Pb4SnTe5 (C2/m), +1% biaxial strain in the (100) plane, other dimensions held
functional: GFN1-xTB (tight binding)
strain energy per atom: 4.143 meV/atom
direction-averaged in-plane stress σ$_{ip}$ (positive for tension): 2.240 GPa